Q: What does rev-vdW-DF2 give for Mo((CH3)3CN)2 adsorbed on Si-terminated hexagonal MoSi2(10-11)?
A: The nearest-neighbour Mo_ads–Si_surf distance is 2.38 angstrom, the minimum Mo(ads)-Mo(surf) bond distance is 2.70 angstrom, the nearest-neighbour N_ads–Si_surf distance is 1.74 angstrom, the nearest-neighbour N_ads–Mo_surf distance is 2.27 angstrom, the longest C-C bond length in the adsorbate is 1.54 angstrom and the internal Mo-C bond length of the adsorbate is 2.63 angstrom.